| crystal | symmetry | theory | remark | result |
|---|---|---|---|---|
| C12H7N2O7Pr | Cc, monoclinic | HSE06 hybrid DFT | 4f levels left out | computed min. direct gap 3.04 eV |
| ScRhPtCu | F-43m | r2SCAN meta-GGA | - | ΔH_f -0.70 eV atom⁻¹ |
| Rb6AlSb3 | P21/m, monoclinic | r²SCAN + SOC | - | energy separation of the spin-split valence bands 0.00 meV; valence-band spin-splitting coefficient α 0.00 eV Å; conduction-band spin splitting Δ_c 0.00 meV; spin-splitting parameter α of the conduction band 0.00 eV Å |
| NiIr5S8 | F-43m | r2SCAN meta-GGA | - | total magnetic moment per atom 0.00 μB/atom |